PBEsol run on RhKTe₂ (space group R3m), (11-20) face, 4.1 Å thick film finished: avg. NN distance r_NN = 2.760 angstrom, slab thickness d between the centres of the outermost atoms = 2.836 angstrom, minimum interatomic distance = 2.533 angstrom
HSE06 run on Pt₃Mg₂Si (space group R-3m), Pb incorporated on the Mg sublattice, 1 out of 8 finished: near-Fermi-level density of states (DOS, window half-width ≈ 0.4 eV) = 0.255 states/eV per atom
r²SCAN+D4 run on BaSrSi (space group F-43m), neutral Si vacancy, 24-atom cell finished: theoretical HOMO-LUMO energy gap ΔE_HL = 0.000 eV
MACE-MPA-0 (machine-learned potential) run on InIrO₄ (space group I4₁md) finished: G_H = 56.82 GPa, Hill-averaged Young's modulus = 154.3 GPa, elastic constant C11 = 327.3 GPa, elastic constant C12 = 52.52 GPa, elastic constant C13 = 139.2 GPa, elastic constant C33 = 324.4 GPa
MACE-MPA-0 (machine-learned potential) run on Zn₄AuCdCa₂ (space group Pm) finished: V/N = 20.7 Å3/atom
SCAN run on Ag2CdGeSTe3 (space group Cm) (remark: doubtful: the gap is so narrow that the bands may be crossed or inverted) finished: theoretical band gap = 0.07 eV
r2SCAN run on Ti₃Si₂ (space group P4/mbm), Mn incorporated on the Ti sublattice (4-fold site), 1 out of 18 finished: lattice constant a = 6.652 angstrom, length of lattice vector c = 3.398 angstrom, average bond length at the dopant site (4 nearest neighbors) = 2.611 angstrom, relative change in volume per atom = -0.592 %
PET-OMat-S (machine-learned potential) run on CrIr2Rh (space group I4/mmm) finished: V/N = 13.8 Å3/atom